FeIr<sub>5</sub> (Cm, monoclinic), (0 1 0) facet, 8.1 Å thick film by GGA-PBEsol -> work function 4.98 eV
ordered Hf<sub>0.5</sub>Zr<sub>0.5</sub>TiAs (I4mm, tetragonal), (1 0 0) facet, 5.6 Å thick film by GGA-PBEsol -> work function 3.81 eV
Pd<sub>2</sub>Zn<sub>5</sub>, (100)-oriented film, film thickness ~13 Å by GAM -> work function 4.20 eV
Ca<sub>2</sub>GaAl<sub>2</sub> (C2/m, monoclinic), (0 1 0) facet, 8.9 Å thick film by GGA-PBEsol -> work function 3.52 eV
Ir2B3 (P63/mmc), (10-10) surface, 10.7 Å film by HSE06 -> work function 5.28 eV
YScSe<sub>2</sub> (R3m, rhombohedral), (11-20) facet, 3.8 Å thick film by GGA-PBEsol -> work function 3.70 eV
Sr2Cu (C2/m), (010) surface, 6.4 Å film by r²SCAN -> work function 2.77 eV
SrMg<sub>2</sub>PtIn (I4mm, tetragonal), (1 0 0) facet, 8.7 Å thick film by r²SCAN -> work function 3.35 eV
Y<sub>2</sub>CrMoCSi<sub>2</sub> (Cm, monoclinic), (0 1 0) facet, 3.7 Å thick film by r2SCAN+rVV10 -> work function 3.69 eV
ScSnO2 (R-3m), (11-20) surface, 8.0 Å film by HSE06 (remark: doubtful) -> work function 3.38 eV
LaNb<sub>2</sub>Al<sub>4</sub> (I4/mmm, tetragonal), (1 0 0) facet, 10.5 Å thick film by r2SCAN+SOC -> work function 4.27 eV
Mg<sub>2</sub>YAg, (110)-oriented film, film thickness ~7 Å by HSE06 -> work function 3.61 eV
ordered Zr<sub>2</sub>CTe<sub>0.5</sub>Se<sub>0.5</sub> (P-6m2, hexagonal), (11-20) facet, 6.9 Å thick film by HSE06 -> work function 3.64 eV
Zr<sub>3</sub>S (I-4, tetragonal), (1 1 0) facet, 15.2 Å thick film by LDA -> work function 3.57 eV
MgSc<sub>4</sub>Zr (P4/mmm, tetragonal), (1 1 0) facet, 11.3 Å thick film by r²SCAN -> work function 3.08 eV
UCu<sub>2</sub>Ge<sub>2</sub> (I4/mmm, tetragonal), (1 0 0) facet, 4.0 Å thick film by BEEF-vdW -> work function 4.45 eV